First-principles data

| Formula | System | Functional | Remark | ΔE‡ relative to the separated reactants [eV] | ETS − EIS, with the adsorbed state as initial state (IS) [eV] | Increase in TS energy caused by the inhibitor, relative to the uninhibited surface, each at its best site [eV] |
|---|---|---|---|---|---|---|
| a-SiO₂ (4.1 OH/nm²) | reaction O-H* + Ru(tmm)(CO)3 → O-Ru(CO)3(tmm·H)* (Ru(tmm)(CO)3 = tricarbonyl(trimethylenemethane)ruthenium) at a full inhibitor layer of butanoic acid (bound by nPrCOOH + OH* → C4H7O2* + H2O; 3.4 per nm²), 1.45 nm² cell | r2SCAN+rVV10 | not checked against measurements; an unconfirmed saddle; one patch of a glass that a learned potential made; the slab has a lower form | 1.24 | 1.93 | 1.07 |